Task: estimate the r2SCAN on r2SCAN+rVV10 geometries result for a Cl atom (bonded to Ti; one of 2 alike) of intact adsorbed TiCl4 on AlN(0001) with 75% F coverage relative to the top-layer Al sites (surface coverage 1.00 nm⁻²) (remark: the slab has an unscreened polarization field; a bond of the surface opens).
Answer: Bader charge of Cl (ground state) -0.40 e, Bader charge of Cl (with the core hole, counting its charge) 0.15 e and adsorbate's gain of Bader electrons with the core hole (which overstates the charge transfer) 0.19

Q: What does r2SCAN on r2SCAN+rVV10 geometries give for a Cl atom (bonded to Hf; one of 2 alike) of intact adsorbed HfCl4 on uncovered (100) face of Si0.5Ge0.5, reconstructed into asymmetric dimers with primitive (2×2) periodicity (surface coverage 0.82 nm⁻²) (remark: one random arrangement of the alloy; less sure, as electrons probably drifted into a level that the hole pulls down)?
A: The Bader charge of Cl (with the core hole, counting its charge) is 0.08 e and the adsorbate's gain of Bader electrons with the core hole (which overstates the charge transfer) is 0.38.

Q: What does r2SCAN on r2SCAN+rVV10 geometries give for a Cl atom (in ClHOSn; bonded to Sn) of the adsorbed product of the step O-SnCl3* + H2O → O-SnCl2(OH)* + HCl (earlier: SnCl4 binds at O-H and loses Cl as HCl) on hydroxylated wurtzite ZnO(0001) surface with 5.6 OH per nm² in bridge sites (surface coverage 0.92 nm⁻²) (remark: the slab has an unscreened polarization field; the product may have lower forms)?
A: The Bader charge of Cl (ground state) is -0.56 e.

Q: What does r2SCAN on r2SCAN+rVV10 geometries give for a Cl atom (bonded to Hf, and to Hf of the surface; accepting an H bond from N; one of 2 alike) of intact adsorbed HfCl4 on aminated monoclinic HfO2(001) (bridging NH2: 3.8 nm⁻², bridging OH: 3.8 nm⁻²) (surface coverage 0.95 nm⁻²) (remark: the surface is metastable, as it has a lower form)?
A: The Bader charge of Cl (ground state) is -0.67 e, the Bader charge of Cl (with the core hole, counting its charge) is 0.03 e, the adsorbate's gain of Bader electrons with the core hole (which overstates the charge transfer) is 0.16 and the range of the initial-state Cl 2p3/2 shifts over the like atoms (highest less lowest) is 0.07 eV.

Task: estimate the r2SCAN on r2SCAN+rVV10 geometries result for a Cl atom (bonded to Zr of the surface; one of 2 alike) of reacted PCl3 (split into ClP (on O) and 2 × Cl (on Zr)) on hydroxylated monoclinic ZrO2(-111), with 4.5 bridging OH per nm² (coverage 0.75 per nm²) (remark: other products may be lower).
Answer: Bader charge of Cl (ground state) -0.70 e, Bader charge of Cl (with the core hole, counting its charge) 0.02 e, adsorbate's gain of Bader electrons with the core hole (which overstates the charge transfer) 0.23 and range of the initial-state Cl 2p3/2 shifts over the like atoms (highest less lowest) 0.25 eV

Q: What does r2SCAN on r2SCAN+rVV10 geometries give for a Cl atom (in ClHOSb; bonded to Sb) of the adsorbed product of the step O-SbCl2* + H2O → O-SbCl(OH)* + HCl (earlier: SbCl3 binds at O-H and loses Cl as HCl) on hydroxylated α-cristobalite SiO2(101) (single silanols, 4.9 OH/nm²) (surface coverage 0.61 nm⁻²) (remark: the product may have lower forms; less sure, as electrons probably drifted into a level that the hole pulls down)?
A: The Bader charge of Cl (with the core hole, counting its charge) is 0.12 e and the adsorbate's gain of Bader electrons with the core hole (which overstates the charge transfer) is 0.14.

Q: What does r2SCAN on r2SCAN+rVV10 geometries give for a Cl atom (in Cl2Si; bonded to Si, and to Al of the surface; Cl-Si 2.17 Å, Cl-surface Al 2.39 Å) of the adsorbed product of the step SiCl3* → SiCl2* + Cl* (earlier: Si2Cl6 dissociates at its bond to SiCl3; SiCl3 = trichlorosilyl) on Al2O3(0001) (α phase, clean surface) (surface coverage 0.73 nm⁻²) (remark: the product may have lower forms)?
A: The Bader charge of Cl (ground state) is -0.76 e, the Bader charge of Cl (with the core hole, counting its charge) is -0.05 e and the adsorbate's gain of Bader electrons with the core hole (which overstates the charge transfer) is 0.19.

Q: What does r2SCAN on r2SCAN+rVV10 geometries give for a Cl atom (bonded to 3 Ru of the surface) of the adsorbed product of the step SiCl4 → SiCl3* + Cl* on clean Ru(0001) (surface coverage 0.99 nm⁻²) (remark: the product may have lower forms)?
A: The Bader charge of Cl (ground state) is -0.46 e, the Bader charge of Cl (with the core hole, counting its charge) is -0.02 e and the adsorbate's gain of Bader electrons with the core hole (which overstates the charge transfer) is 0.62.

Task: estimate the r2SCAN on r2SCAN+rVV10 geometries result for a Cl atom (in Cl5Si2; bonded to Si) of the adsorbed product of the step O-H* + Si2Cl6 → O-Si(SiCl3)Cl2* + HCl (SiCl3 = trichlorosilyl) on (0001)-oriented hexagonal La2O3 with a hydroxylated surface carrying 10.0 OH sites per nm² (surface coverage 0.83 nm⁻²) (remark: one of several forms of this termination; the surface is metastable, as it has a lower form; the product may have lower forms; a little less sure, as it converged slowly).
Answer: Bader charge of Cl (with the core hole, counting its charge) 0.01 e and adsorbate's gain of Bader electrons with the core hole (which overstates the charge transfer) 0.15

Q: What does DFT-r2SCAN give for Cl migration by the interstitial mechanism in MoN [Pnma] (at rest Cl takes a site of N and pushes that atom out, at the highest saddle for diffusion along [010], Cl next to 4 Mo and 4 N, host Mo displaced off the lattice sites)?
A: The Bader charge of Cl is -0.58 e and the Bader volume of Cl is 12.6 Å³.

Task: estimate the DFT-r2SCAN result for a chlorine interstitial in cubic trinickel silicide (Ni3Si) [Pm-3m, no. 221] (most favorable position, Cl 6-fold coordinated by Ni).
Answer: Bader charge of Cl -0.62 e and Bader volume of Cl 11.8 Å³

Task: estimate the r2SCAN on r2SCAN+rVV10 geometries result for a Cl atom (in Cl3Hf; bonded to Hf) of reacted HfCl4 (split into Cl3Hf (on Ga and O) and Cl (on Ga)) on bare β-Ga2O3(010) (coverage 0.73 per nm²) (remark: the surface is metastable, as it has a lower form; other products may be lower).
Answer: Bader charge of Cl (ground state) -0.63 e, Bader charge of Cl (with the core hole, counting its charge) 0.10 e and adsorbate's gain of Bader electrons with the core hole (which overstates the charge transfer) 0.29

Task: estimate the r2SCAN on r2SCAN+rVV10 geometries result for a surface Cl atom (with no bond; accepting an H bond from N; 1.0 Å below the adsorbate-free surface's top heavy atom) beside reacted tBuNH2 (bonded to the surface, from which Cl came loose) on Si(100)-(2×1), with one Cl on each dimer atom (coverage 0.85 per nm²) (remark: other products may be lower).
Answer: Bader charge of Cl (ground state) -0.70 e and Bader charge of Cl (with the core hole, counting its charge) -0.04 e

Task: estimate the r2SCAN on r2SCAN+rVV10 geometries result for a Cl atom (in Cl2OV; bonded to V; one of 2 alike) of the adsorbed product of the step N-H* + VOCl3 → N-VOCl2* + HCl on β-Si3N4(0001) with 6.0 NH2 and 6.0 NH per nm² (coverage 0.67 per nm²) (remark: the product may have lower forms).
Answer: Bader charge of Cl (ground state) -0.55 e

Q: What does r2SCAN on r2SCAN+rVV10 geometries give for a Cl atom (bonded to Ga of the surface) of the adsorbed product of the step TiCl4 → TiCl3* + Cl* on GaAs(110) (clean surface) (surface coverage 0.74 nm⁻²) (remark: the product may have lower forms)?
A: The Bader charge of Cl (ground state) is -0.61 e, the Bader charge of Cl (with the core hole, counting its charge) is 0.06 e and the adsorbate's gain of Bader electrons with the core hole (which overstates the charge transfer) is 0.25.